DFT results

According to transition-state theory on r2SCAN+rVV10 (no better than guessing on published processes), the initial uptake of (diisopropylamino)silane after the inhibitor butanethiol (100 Pa; a full layer wherever it stays) on bare Cu(111) versus methylated amorphous SiO2 (a model of SiOCH), with 2.8 Si-CH3 and 1.4 OH per nm² (precursor at 10 Pa) (remark: this method missed its lab check on sticking probabilities; first steps on ideal surfaces, not a film's selectivity; one patch of a glass that a learned potential made; the slab may have a lower form; this approach missed its lab check on selectivity; uptake on Cu(111) is rough) has a log10 of the uptake rate ratio of Cu(111) to SiOCH at 150 °C of -41.2 and a log10 of the uptake rate ratio of Cu(111) to SiOCH at 250 °C of -33.1.